First-principles data

Si(100)-(2×1):H with one H bonded to each Si of every dimer, band of the skeletal bend at CH bonded to two C and Hf (mixed with the bend of CH bonded to two C and Hf; the highest in wavenumber of 3 such; 2 modes per cell) at the reacting site after the step Si-H* + Hf(MeCp)2Me(OMe) → Si-Hf(MeCp)2(OMe)* + CH4, supercell cross-section 1.2 nm² by r2SCAN+rVV10 (remark: not checked against measurements; the product may have lower forms) => per-cell infrared absorption intensity for light polarized normal to the surface 4.2 km/mol
alpha-cristobalite SiO₂ (101) surface carrying 4.9 × 10¹⁴ single silanols/cm², band of the bend of OH bonded to Hf and Si (the lower in wavenumber of 2 such; one mode per cell) at the reacting site before the step Hf-O-H* + GaMe3 → Hf-O-GaMe2* + CH4 (earlier: HfCl4 binds at O-H and loses Cl as HCl, then H2O replaces the grafted group's Cl with OH, releasing HCl (three times)), supercell cross-section 1.6 nm² by rev-vdW-DF2 (remark: not checked against measurements; less sure, as it couples to atoms that were held) => per-cell infrared absorption intensity for light polarized normal to the surface 27 km/mol
a-InGaZnO₄ (6.9 OH/nm²), band of the rock of SiH2 bonded to two O (mixed with the skeletal bend at SiH2 bonded to two O; one mode per cell) at the reacting site after the step O-SiH3* + H2O → O-SiH2(OH)* + H2 (earlier: SiH3(NiPr2) binds at O-H and loses NiPr2 as HNiPr2), supercell cross-section 1.2 nm² by GGA-PBEsol (remark: not checked against measurements; one small patch, and a learned potential made the glass; the product may have lower forms; rough, from few k-points) => in-plane IR intensity per cell (x + y) 18 km/mol
clean β-Si₃N₄(0001) surface, band of the N-C stretch of CH2 bonded to C and N (mixed with the N-C stretch of CH3 bonded to N; the highest in wavenumber of 4 such; one mode per cell) at the reacting site after the step Hf(NEtMe)4 → Hf(NEtMe)3* + NEtMe*, supercell cross-section 1.5 nm² by GGA-PBEsol (remark: not checked against measurements; the product may have lower forms; rough, from few k-points) => in-plane IR intensity per cell (x + y) 94 km/mol
hydroxyl-covered (0001) face of alpha-Al₂O₃ with 15.3 bridged OH groups/nm², band of the O-H stretch of hydrogen-bonded OH bonded to two Al (3 modes per cell) at the reacting site after the step O-H* + SiCl4 → O-SiCl3* + HCl, supercell cross-section 1.4 nm² by r2SCAN+rVV10 (remark: not checked against measurements; the product may have lower forms) => per-cell infrared absorption intensity for light polarized normal to the surface 280 km/mol
pristine Mo(110), band of the bend of CH bonded to two C and Co (the 2nd highest in wavenumber of 6 such; one mode per cell) at the reacting site after the step CoCp(CO)2 → Co(C5H5)(CO)* + CO*, supercell cross-section 1.1 nm² by GGA-PBEsol (remark: not checked against measurements; the product may have lower forms) => per-cell infrared absorption intensity for light polarized normal to the surface 0.0 km/mol
(110)-oriented germanium with hydrogen surface termination outside the reaction site, band of the Ge-H stretch of GeH bonded to three Ge (one mode per cell) beside the reacting site before the step AsH3(g) → AsH2* + H* (at two bonded surface atoms (bare Ge and bare Ge)), supercell cross-section 1.4 nm² by r2SCAN+rVV10 (remark: not checked against measurements) => per-cell infrared absorption intensity for light polarized normal to the surface 17 km/mol
clean (-111) surface of HfO₂ in the monoclinic phase, band of the antisymmetric N-C stretch of CH3 bonded to N (mixed with the rock of CH3 bonded to N; the higher in wavenumber of 2 such; one mode per cell) at the reacting site after the step SiMe2(NMe2)2 → SiMe2(NMe2)* + NMe2*, supercell cross-section 1.3 nm² by r2SCAN+rVV10 (remark: not checked against measurements; the product may have lower forms) => per-cell infrared absorption intensity for light polarized normal to the surface 0.3 km/mol
pristine Ru(0001), band of the W-Cl stretch of Cl bonded to W (one mode per cell) at the reacting site after the step WCl4* → WCl3* + Cl* (earlier: WCl5 dissociates at its bond to Cl), supercell cross-section 1.0 nm² by GGA-PBEsol (remark: not checked against measurements; the product may have lower forms) => per-cell infrared absorption intensity for light polarized normal to the surface 26 km/mol